r²SCAN+rVV10 run on (101) surface of α-cristobalite SiO₂ with 4.9 Q³ silanols/nm², band of the O-H stretch of OH bonded to Si (mixed with the O-H stretch of weakly hydrogen-bonded OH bonded to Si; the lower in wavenumber of 2 such; one mode per cell) at the reacting site before the step La-O-H* + HfCl4 → La-O-HfCl3* + HCl (earlier: LaCp3 binds at O-H and loses Cp as CpH, then H2O replaces the grafted group's Cp with OH, releasing CpH (twice)), 1.6 nm² surface cell (remark: not checked against measurements; other bonds also changed, which the equation doesn't show) finished: infrared band strength per cell for out-of-plane polarisation = 0.6 km/mol
rev-vdW-DF2 run on SiH₃Cl* → SiH₃* + Cl* on Ru/Si-terminated RuSi(110) (CsCl-type) with 14.4 Si per nm² already adsorbed, supercell area of 0.97 nm² (remark: this method missed its lab check on clean surfaces' barriers) finished: barrier height from the adsorbed reactant to the transition state = 0.85 eV, TS energy vs. gas-phase reactant = 0.53 eV
HSE06 on r²SCAN geometries run on amorphous In-Ga-Zn oxide (In:Ga:Zn = 1:3:6), Ga atom (bonded to 4 O; 3.80 Å from the defect) at an O vacancy (charge +2; the missing O was bonded to 1 Ga and 2 Zn; nearest metals Zn at 1.8 Å, Ga at 2.4 Å, Zn at 2.5 Å, Zn at 2.7 Å and Ga at 2.8 Å) (remark: such values missed their lab check; a learned potential made the glass; includes a lasting rearrangement of the glass) finished: ⁷¹Ga quadrupole coupling C_Q (eQV_zz/h) = 16.5 MHz
r²SCAN+rVV10 run on a-HfO₂ (6.7 F/nm²), surface Hf atom (bonded to 3 O and 3 F, and to O of the adsorbate; 2.7 Å below the adsorbate-free surface's top heavy atom) beside intact adsorbed MoO2Cl2, coverage = 0.84/nm2 (remark: one small patch, and a learned potential made the glass; the surface is metastable, as it has a lower form; at best metastable, as a reacted form is lower) finished: min. Hf-O bond distance = 1.96 Å, largest bond length d(Hf–O) = 2.04 Å, min. Hf-F bond distance = 2.18 Å, largest bond length d(Hf–F) = 2.22 Å, bond length between surface Hf and adsorbate O = 2.28 Å
PBEsol run on Zr (P63/mmc), Sn on Zr's site at the prismatic ⟨a⟩ edge dislocation, Burgers vector 1/3⟨11-20⟩, line along [0001], glide plane (1-100), one defect per 10.2 Å of line finished: distance between Sn and its closest neighboring atom in the bulk = 3.13 Å, q_Löwdin(Sn), bulk = -0.40 e
RPBE//rev-vdW-DF2 run on SiCl₄ on the Si-terminated (112) surface of tetragonal MoSi₂ bearing 4.0 N(CH₃)₂ species per nm², supercell area of 1.24 nm² (remark: the same calculation in rev-vdW-DF2 missed its lab check on clean surfaces) finished: adsorption energy (negative values indicate binding) = 0.31 eV, change in adsorption energy relative to the clean surface (positive = weaker binding) = 0.08 eV
PBEsol ΔSCF on r²SCAN+rVV10 geometries run on bare Rh(111), C atom (bonded to O and Co, and to Rh of the surface; one of 3 alike) of intact adsorbed Co(CO)3(NO), coverage 1.01 per nm² (remark: its lab check passed, but had no case like this; at best metastable, as a reacted form is lower) finished: C 1s binding energy (referenced to the Fermi level, calibrated to one measured line) = 285.88 eV
r²SCAN+rVV10 run on As₂Se₃ in non-crystalline form, reaction As-Se + H2 → As-H + H-Se of one molecule with one As-Se bond, at one 2.46 Å bond picked as typical, with the attacked As bonded to 3 Se, and the leaving Se to 1 Se and 1 As at an angle of 108° to the bond (remark: not checked against measurements; a learned potential made the glass) finished: energy of the molecular precursor state relative to the gas-phase molecule plus the empty glass = 0.55 eV